DFT results

[rev-vdW-DF2] reaction MoCpN(CO)2* → MoN(CO)2* + (Cp)* on Mo(110) (remark: this method missed its lab check; only an estimate, as no saddle converged): activation energy (Ea) relative to the adsorbed reactant state = 2.27 eV
[r2SCAN+rVV10//rev-vdW-DF2] RuO(acac)(ads) → RuO(ads) + acac(ads) on Ru(101̄1), acac: acetylacetonate (remark: the same calculation in rev-vdW-DF2 missed its lab check; DFT didn't follow the whole path): activation energy (Ea) relative to the adsorbed reactant state = 1.17 eV
[r2SCAN+rVV10//rev-vdW-DF2] the reaction CH3CH(CH2)NCHCNCCH2* → CH3CH(CH2)NCHCNC* + CH2* on Ni-terminated δ-Ni2Si(100) (axes b < a < c) (remark: the same calculation in rev-vdW-DF2 missed its lab check): activation energy (Ea) relative to the adsorbed reactant state = 1.27 eV
[rev-vdW-DF2] the reaction Al(CH3CH(CH2)CH3)Cl* → AlCl* + CH3CH(CH2)CH3* on Al/Co-terminated CoAl(110) (remark: this method missed its lab check): activation energy (Ea) relative to the adsorbed reactant state = 0.42 eV
[RPBE//rev-vdW-DF2] dissociation of adsorbed SiH₂F into adsorbed SiH₂ and F on W(110): activation energy (Ea) relative to the adsorbed reactant state = 0.77 eV
[r2SCAN+rVV10//rev-vdW-DF2] dissociation of adsorbed IrI₃ into adsorbed IrI₂ and I on Ir(111) (remark: the same calculation in rev-vdW-DF2 missed its lab check): activation energy (Ea) relative to the adsorbed reactant state = 0.17 eV
[RPBE//rev-vdW-DF2] surface reaction Ni(CO)₃_ads → Ni(CO)₂_ads + CO_ads on NiSi₂(111), Si termination (remark: the saddle has no imaginary mode on a rigid slab): activation energy (Ea) relative to the adsorbed reactant state = 0.24 eV
[RPBE//rev-vdW-DF2] AlH₃(N(CH₃)₃)* decomposition to AlH₃* and N(CH₃)₃* on the aluminum-terminated (110) surface of Al₃Ti: activation energy (Ea) relative to the adsorbed reactant state = 0.46 eV, apparent activation barrier, referenced to the gas-phase reactant = -0.17 eV
[RPBE//rev-vdW-DF2] *SiClOH → *OH + *SiCl on the Si-terminated (112) facet of tetragonal-phase WSi₂: activation energy (Ea) relative to the adsorbed reactant state = 0.44 eV
[optB88-vdW//rev-vdW-DF2] surface reaction C₂H₅* → C₂H₄* + H* on the Si-terminated PtSi(011) surface (axes b < a < c) (remark: the same calculation in rev-vdW-DF2 missed its lab check): activation energy (Ea) relative to the adsorbed reactant state = 1.59 eV
[rev-vdW-DF2] Si₃H₈* → SiH₃SiH₂SiH₂* + H* on the Si-terminated C54-TiSi₂(111) surface (remark: this method missed its lab check; it probably has a faster way to split): activation energy (Ea) relative to the adsorbed reactant state = 0.17 eV, apparent activation barrier, referenced to the gas-phase reactant = -0.63 eV
[rev-vdW-DF2] the reaction AlH(Me-amd)* → AlH* + Me-amd* on Al/Ir-terminated IrAl(110), Me-amd: N,N'-dimethylacetamidinate (remark: this method missed its lab check; a bond is so stretched that an adsorbate may be little more than its pieces): activation energy (Ea) relative to the adsorbed reactant state = 1.19 eV
[optB88-vdW//rev-vdW-DF2] CH₂CHCH₂(ads) → CH₂CCH₂(ads) + H(ads) on Al-terminated θ-phase CuAl₂(001) (remark: the same calculation in rev-vdW-DF2 missed its lab check): activation energy (Ea) relative to the adsorbed reactant state = 1.39 eV
[r2SCAN+rVV10//rev-vdW-DF2] the reaction Al(C2H5)3Br* → Al(C2H5)2Br* + C2H5* on Al-terminated Al3Ta(110) (remark: the same calculation in rev-vdW-DF2 missed its lab check; only an estimate, as no saddle converged): activation energy (Ea) relative to the adsorbed reactant state = 0.50 eV
[RPBE//rev-vdW-DF2] the reaction CN* → C* + N* on Si-terminated hexagonal MoSi2(10-11) (remark: the surface itself rearranges; a much lower path may exist): activation energy (Ea) relative to the adsorbed reactant state = 2.05 eV
[rev-vdW-DF2] dissociation of adsorbed CH₃I into adsorbed CH₃ and I on Co(0001) (remark: this method missed its lab check): activation energy (Ea) relative to the adsorbed reactant state = 0.43 eV, apparent activation barrier, referenced to the gas-phase reactant = -0.52 eV